DFT results

Within r²SCAN, P replacing Sb (site 1 of 3) in Ca2TiPd3Sb4 (space group C222) (1 of 12 replaced) (remark: doubtful: it includes the strain energy of another functional's geometry) is found to have an energy of substitution of 0.10 eV.